Q: What does HSE06 ΔSCF on r2SCAN+rVV10 geometries give for an F atom (bonded to Ga of the surface; F-surface Ga 1.78 Å) of reacted NF3 (split into N2 (with N from the slab, on Ga) and 3 × F (on Ga)) on clean GaN(10$\bar{1}$0) (θ = 1.01 nm⁻²) (remark: not checked against measurements; other products may be lower)?
A: The E$_{B}$(F 1s) − E$_{B}$(F 1s, F bonded to N in NF$_{3}$ gas) is -6.77 eV.

Task: estimate the HSE06 ΔSCF on r2SCAN+rVV10 geometries result for an F atom (bonded to C, and to Al of the surface; one of 2 alike) of intact adsorbed hexafluoroacetylacetone (enol) on clean α-Al$_{2}$O$_{3}$(0001) (θ = 0.73 nm⁻²) (remark: not checked against measurements; at best metastable, as a reacted form is lower; a bond of the surface opens).
Answer: core-level F 1s binding-energy shift (relative to F bonded to C in gaseous Hhfac, a weighted mean over 4 such atoms) -0.77 eV

Task: estimate the HSE06 ΔSCF on r2SCAN+rVV10 geometries result for an F atom (bonded to 3 In of the surface) of reacted MoF6 (split into F5MoO (with O from the slab, on In) and F (on In)) on fluorinated bixbyite In$_{2}$O$_{3}$(111) with a bridging fluorine density of 3.4 × 10¹⁴ cm⁻² (θ = 0.56 nm⁻²) (remark: not checked against measurements; other products may be lower).
Answer: E$_{B}$(F 1s) − E$_{B}$(F 1s, F bonded to Mo in MoF$_{6}$ gas) -3.07 eV

Q: What does RPBE ΔSCF on r2SCAN+rVV10 geometries give for an F atom (bonded to 2 Mo of the surface) of reacted ClF3 (split into Cl (on Mo) and 3 × F (on Mo)) on O(2×1)/Mo(110) with threefold-hollow adsorption at θ_O = 0.5 (θ = 0.89 nm⁻²) (remark: not checked against measurements; other products may be lower)?
A: The ΔE$_{B}$(F 1s) + Φ(adsorbate-free surface), relative to the average over 3 F bonded to Cl in gaseous ClF$_{3}$ is -3.99 eV.

Task: estimate the HSE06 ΔSCF on r2SCAN+rVV10 geometries result for an F atom (bonded to 3 La of the surface; F-surface La 2.46 to 2.59 Å) of reacted XeF2 (split into Xe (on La) and 2 × F (on La)) on bare hexagonal La2O3(0001) (coverage 0.83 per nm²) (remark: not checked against measurements; other products may be lower; a little less sure, as it converged slowly).
Answer: E$_{B}$(F 1s) − E$_{B}$(F 1s, F bonded to Xe in XeF$_{2}$ gas) -2.19 eV

Q: What does PBEsol ΔSCF on r2SCAN+rVV10 geometries give for an F atom (bonded to Si) of intact adsorbed SiF2 on hydroxylated monoclinic HfO$_{2}$ ($\bar{1}$11) facet with 2.3 terminal OH and 2.3 μ-OH groups per nm² (θ = 0.76 nm⁻²) (remark: not checked against measurements)?
A: The E$_{B}$(F 1s) − E$_{B}$(F 1s, F bonded to Si in SiF$_{2}$ gas) is -2.15 eV.

Task: estimate the PBEsol ΔSCF on r2SCAN+rVV10 geometries result for an F atom (bonded to B, and to Ti of the surface) of intact adsorbed BF3 on clean anatase TiO$_{2}$(101) surface (θ = 0.86 nm⁻²) (remark: not checked against measurements).
Answer: E$_{B}$(F 1s) − E$_{B}$(F 1s, F bonded to B in BF$_{3}$ gas) -3.84 eV